DFT results

monoclinic KVS2O8 in No. 12; r2SCAN+U; computed Eg: 1.6 eV
NaAg3O2 in Ibam; DFT (r2SCAN); magnetization M: 0.0 Bohr magnetons per atom
Cs2C12(C2O4) in P-1; r2SCAN+rVV10; magnetization M: 0.0 Bohr magnetons per atom
CsAcMgTe3 in Cmcm; hybrid DFT (HSE06); computed Eg (direct): 2.91 eV
tetragonal BeClF in No. 76; r2SCANh; computed Eg: 7.7 eV
hexagonal sodium yttrium double carbonate (NaY(CO3)2) in No. 176; DFT (r2SCAN); computed Eg: 5.0 eV
cubic GdRu intermetallic in No. 221; DFT (r2SCAN); bulk modulus B: 116 GPa
monoclinic lithium iron fluoride (LiFeF4) in No. 13; hybrid DFT (HSE06); HSE06 band gap reduction on ferromagnetic spin alignment: 0.28 eV; HSE06 band gap in the ferromagnetic state: 4.97 eV
orthorhombic ferric niobate (FeNbO4) in No. 30; r2SCAN+rVV10; D_calc: 5.45 g/cm3; E_compound − E_competing phases: 10 meV/atom; crystal binding energy relative to isolated atoms: 6.28 eV per atom
rhombohedral lanthanum magnesium ruthenium oxide (LaMg2RuO6) in No. 148; r2SCAN+rVV10; computed Eg (direct): 1.48 eV
CNCl in Pmmn; CCSD(T) on pairs of molecules (with Hartree-Fock, MP2 and D4 for the rest); CCSD(T) lattice energy: 43.5 kJ/mol
hexagonal tantalum cobalt phosphide (TaCoP) in No. 189; DFT (r2SCAN); formation energy per atom: -0.7 eV per atom